Calculated properties

r²SCAN gives PdTe5 in P-3m1 a net magnetic moment of 0.00 μB/atom.